Computed values

crystal & case & theory & remark & ¹⁷O quadrupole coupling constant (C_Q) [MHz] \\
\hline
low-density a-InGaZnO$_4$ model with ρ = 4.75 g·cm⁻³ & O atom (bonded to 4 In; 2.82 Å from the defect) at an O vacancy holding one H (charge +1; as H on metal; the missing O was bonded to 3 In; nearest metals In at 2.2 Å, In at 2.2 Å, In at 3.0 Å, Zn at 3.2 Å and In at 3.7 Å) & LAK on r2SCAN geometries & such values missed their lab check; a learned potential made the glass & 1.96 \\